First-principles data

Within PET-OMAD-S (machine-learned potential), AgIn4AlTe8 (P-42m) is found to have a polycrystalline shear modulus in the Voigt-Reuss-Hill approximation of 14.81 GPa, a VRH-averaged elastic modulus E of 37.45 GPa, an elastic stiffness constant C11 of 38.99 GPa, an elastic stiffness constant C12 of 20.29 GPa, an elastic stiffness constant C13 of 20.51 GPa and an elastic stiffness constant C33 of 37.97 GPa.
Ta3WN4 (P-6m2) was studied in PET-MAD-S 1.6 (machine-learned potential), where its polycrystalline shear modulus in the Voigt-Reuss-Hill approximation equals 186.5 GPa, its VRH-averaged elastic modulus E equals 456.5 GPa, its elastic stiffness constant C11 equals 522.1 GPa, its elastic stiffness constant C12 equals 167.9 GPa, its elastic stiffness constant C13 equals 114.5 GPa and its elastic stiffness constant C33 equals 641.7 GPa.